crystal  symmetry  case  method  result
tetragonal Ca-Y-Pt compound CaY2Pt3  P4/mmm, No. 123  fixed CaSc2Pt3 cell  HSE12s+SOC  D(E) averaged from about 0.2 eV below to about 0.2 eV above EF 0.386 states/eV per atom
Ta4ZnC2P  P-6m2  -  r2SCAN  D(E) averaged from about 0.2 eV below to about 0.2 eV above EF 0.311 states/eV per atom
tetragonal Bi3 In5 P2  I-4m2, No. 119  -  r2SCAN  D(E) averaged from about 0.2 eV below to about 0.2 eV above EF 0.042 states/eV per atom
NiRhAl2  P3m1  on the lattice of NiCuAl2  PBEsol  D(E) averaged from about 0.2 eV below to about 0.2 eV above EF 0.611 states/eV per atom; mean Fermi speed 3.951 10⁵ m/s; unscreened plasma energy averaged over polarisation directions 5.162 eV; unscreened plasma energy in the basal plane 5.779 eV; Drude plasma energy ħω_p along the c axis 3.624 eV; ρ0λ averaged over transport directions 9.094 10⁻¹⁶ Ω m²